Pt2Ag2Zn (I4/mmm, No. 139); PET-OMat-S (machine-learned potential); energy of formation: -0.25 eV per atom
Au6Sb3Te2Se (Cm, No. 8); mBEEF; energy of formation: -0.12 eV per atom
W3Cr (Fm-3m, No. 225); PBEsol; energy of formation: 0.06 eV per atom
RbBeSb (P-6m2, No. 187); HSE06 (remark: doubtful: it includes the strain energy of another functional's geometry); energy of formation: -0.28 eV per atom
Mg2ZnCdTe4 (Pm); OFR2; energy of formation: -0.69 eV per atom
HfW3B4 (Pmm2, No. 25); PET-OMAD-S (machine-learned potential); energy of formation: -0.55 eV per atom
CuHg2AlSe4 (I-42m, No. 121); PBEsol; energy of formation: -0.39 eV per atom
NbZrN (P4/nmm, No. 129); AM05; energy of formation: -0.89 eV per atom
TaCu3 (Fm-3m, No. 225); TM; energy of formation: 0.12 eV per atom
Zn2CdHgS3Se (Pm, No. 6); SevenNet-l3i5 (machine-learned potential); energy of formation: -0.57 eV per atom
ZrAu (Pmma, No. 51); PET-OMat-S (machine-learned potential); energy of formation: -0.54 eV per atom
Y3As2Bi (P-3m1, No. 164); PET-OMat-S (machine-learned potential); energy of formation: -1.32 eV per atom
Ta2WSiC4 (P3m1); HSE06; energy of formation: 0.17 eV per atom
WAl5 (P6322, No. 182); MS2 (remark: doubtful: it includes the strain energy of another functional's geometry); energy of formation: -0.16 eV per atom
MgZn3STe3 (Pm, No. 6); LAK (remark: doubtful: it includes the strain energy of another functional's geometry); energy of formation: -0.77 eV per atom
VSiO2 (R-3m, No. 166); PBEsol; energy of formation: -1.81 eV per atom
NbRh2Hg (I4/mmm); r2SCAN; energy of formation: -0.30 eV per atom
Ti4Ru (I4/m); HSE06; energy of formation: -0.38 eV per atom
Sr2LuWO6 (C2/m, No. 12); HSE06; energy of formation: -2.87 eV per atom
MgAlInS4 (P222, No. 16); PET-OMat-S (machine-learned potential); energy of formation: -1.00 eV per atom
InGaAlN3 (P3m1, No. 156); LDA; energy of formation: -0.81 eV per atom
Al6BP7 (R3m); TPSS (remark: doubtful: it includes the strain energy of another functional's geometry); energy of formation: -0.49 eV per atom
Cu2InAlO4 (C2/m); LDA; energy of formation: -1.76 eV per atom
Sn2AsTe (R-3m); optB86b-vdW; energy of formation: -0.18 eV per atom